{"compound": "ThSnSb3", "space_group": "P4/nmm", "method": "r²SCAN+rVV10", "density [g/cm³]": 8.12, "energy above competing phases [meV/atom]": 43, "cohesive energy [eV/atom]": 4.16, "states at Fermi level [per eV per atom]": 0.63}
{"compound": "Al6C3N2", "space_group": "R-3m", "method": "r2SCAN", "density [g/cm³]": 3.15, "cohesive energy [eV/atom]": 5.58, "observed": "density = 3.04 g/cm³"}
{"compound": "Sr2ScO3Cl", "space_group": "P4/nmm", "method": "r²SCAN+rVV10", "density [g/cm³]": 4.35, "cohesive energy [eV/atom]": 5.96}
{"compound": "trizinc divanadate (Zn3V2O8)", "space_group": "Imm2", "method": "r2SCAN", "density [g/cm³]": 4.78, "cohesive energy [eV/atom]": 4.89, "observed": "Zn3V2O8 (Cmce): density = 5000 kg/m³"}
{"compound": "Ba2IrPtGa2", "space_group": "P4mm", "method": "r²SCAN+rVV10", "density [g/cm³]": 9.04, "energy above competing phases [meV/atom]": 98, "cohesive energy [eV/atom]": 4.66, "states at Fermi level [per eV per atom]": 0.50}
{"compound": "B2 HfPt", "space_group": "Pm-3m", "method": "PBE", "density [g/cm³]": 16.73, "energy above competing phases [meV/atom]": 167, "cohesive energy [eV/atom]": 6.92, "states at Fermi level [per eV per atom]": 0.78}
{"compound": "PbZn4Sn3O12", "space_group": "R3", "method": "r²SCAN+rVV10", "density [g/cm³]": 7.41, "energy above competing phases [meV/atom]": 23, "cohesive energy [eV/atom]": 4.40}
{"compound": "B19 VPt", "method": "PBE", "density [g/cm³]": 14.17, "energy above competing phases [meV/atom]": -56, "cohesive energy [eV/atom]": 6.02, "states at Fermi level [per eV per atom]": 0.60}
{"compound": "K2ZrBr2Cl4", "space_group": "C2/m", "method": "r²SCAN+rVV10", "density [g/cm³]": 2.99, "energy above competing phases [meV/atom]": 7, "cohesive energy [eV/atom]": 3.92}
{"compound": "KNaMg2H6", "space_group": "Fm-3m", "method": "r2SCAN", "density [g/cm³]": 1.63, "cohesive energy [eV/atom]": 2.26}
{"compound": "GaAlPSe", "space_group": "R-3m", "method": "optB86b-vdW", "density [g/cm³]": 3.77}
{"compound": "BaYCuPo3", "space_group": "Cmcm", "method": "r²SCAN+rVV10", "density [g/cm³]": 7.70, "energy above competing phases [meV/atom]": 13, "cohesive energy [eV/atom]": 4.20}
{"compound": "BaNd2PdO5", "space_group": "P4/mbm", "method": "r2SCAN", "density [g/cm³]": 7.51, "energy above competing phases [meV/atom]": -36}
{"compound": "CaPd6Sb", "space_group": "Fm-3m", "method": "r2SCAN", "density [g/cm³]": 10.10, "energy above competing phases [meV/atom]": 10, "cohesive energy [eV/atom]": 4.15, "states at Fermi level [per eV per atom]": 0.29}
{"compound": "RbIr2Sb2", "space_group": "I4/mmm", "method": "r2SCAN", "density [g/cm³]": 8.92, "energy above competing phases [meV/atom]": -7, "cohesive energy [eV/atom]": 4.39, "states at Fermi level [per eV per atom]": 0.30}
{"compound": "MgInAlO4", "space_group": "C2/m", "method": "r²SCAN+rVV10", "density [g/cm³]": 4.95, "energy above competing phases [meV/atom]": 29, "cohesive energy [eV/atom]": 5.54}
{"compound": "NbOBr2", "space_group": "C2", "method": "r²SCAN+rVV10", "density [g/cm³]": 4.89, "energy above competing phases [meV/atom]": -40, "cohesive energy [eV/atom]": 4.92}
{"compound": "ZrCu4Ga2Al6", "space_group": "Immm", "method": "PBE", "density [g/cm³]": 5.53, "energy above competing phases [meV/atom]": 72, "cohesive energy [eV/atom]": 3.77, "states at Fermi level [per eV per atom]": 0.36}
{"compound": "Ba2Pt2BBr2", "space_group": "I4/mmm", "method": "r2SCAN", "density [g/cm³]": 7.58, "energy above competing phases [meV/atom]": 65, "cohesive energy [eV/atom]": 4.92, "states at Fermi level [per eV per atom]": 0.35}
{"compound": "Rh3Te", "space_group": "I4/mmm", "method": "r2SCAN", "density [g/cm³]": 9.40, "cohesive energy [eV/atom]": 4.79, "states at Fermi level [per eV per atom]": 0.93}
{"compound": "TiOs2Be2", "space_group": "I4/mmm", "method": "r2SCAN", "density [g/cm³]": 12.29, "energy above competing phases [meV/atom]": 238, "cohesive energy [eV/atom]": 6.00, "states at Fermi level [per eV per atom]": 0.51}
{"compound": "ThCr2Si2-type SrCo2Si2", "space_group": "I4/mmm", "method": "PBE", "density [g/cm³]": 5.22, "energy above competing phases [meV/atom]": -1, "cohesive energy [eV/atom]": 4.68, "states at Fermi level [per eV per atom]": 0.38}
{"compound": "SbO(AsO4)", "space_group": "C2/c", "method": "r2SCAN", "density [g/cm³]": 4.89, "energy above competing phases [meV/atom]": 9, "cohesive energy [eV/atom]": 4.18}
{"compound": "Pd2Ga3", "space_group": "P-3m1", "method": "r2SCAN", "density [g/cm³]": 8.64, "energy above competing phases [meV/atom]": -5, "cohesive energy [eV/atom]": 3.88, "states at Fermi level [per eV per atom]": 0.30}
{"compound": "RhPdGe2", "space_group": "P21/c", "method": "r2SCAN", "density [g/cm³]": 9.44, "energy above competing phases [meV/atom]": -2, "cohesive energy [eV/atom]": 4.83, "states at Fermi level [per eV per atom]": 0.23}
{"compound": "strontium dihydroxide (Sr(OH)2)", "space_group": "Pnma", "method": "r²SCAN+rVV10", "density [g/cm³]": 3.55, "energy above competing phases [meV/atom]": -55, "cohesive energy [eV/atom]": 4.48}
{"compound": "HfZrGe2", "space_group": "P21/m", "method": "r2SCAN", "density [g/cm³]": 9.33, "energy above competing phases [meV/atom]": 1, "cohesive energy [eV/atom]": 5.75, "states at Fermi level [per eV per atom]": 0.16}
{"compound": "ZrMoP", "space_group": "P-62m", "method": "PBE", "density [g/cm³]": 7.53, "energy above competing phases [meV/atom]": -60, "cohesive energy [eV/atom]": 6.34, "states at Fermi level [per eV per atom]": 0.43}
{"compound": "matlockite-type calcium hydride chloride", "method": "r2SCAN", "density [g/cm³]": 2.54, "energy above competing phases [meV/atom]": -31, "cohesive energy [eV/atom]": 3.65, "observed": "density = 2.45 g/cm³ (PbClF type, 298 K)"}
{"compound": "Th2Al", "space_group": "I4/mcm", "method": "PBE", "density [g/cm³]": 9.65, "energy above competing phases [meV/atom]": -10, "cohesive energy [eV/atom]": 5.57, "states at Fermi level [per eV per atom]": 1.00, "observed": "density = 9.67 g/cm³ (given as specific gravity)"}
{"compound": "Zn(BF4)F", "space_group": "C2/c", "method": "r2SCAN", "density [g/cm³]": 3.25, "energy above competing phases [meV/atom]": -29, "cohesive energy [eV/atom]": 4.57}
{"compound": "lizardite (Mg3Si2O5(OH)4)", "space_group": "P31m", "method": "r2SCAN", "density [g/cm³]": 2.58, "energy above competing phases [meV/atom]": -10, "cohesive energy [eV/atom]": 5.17, "observed": "density = 2.55 g/cm³ (lizardite)"}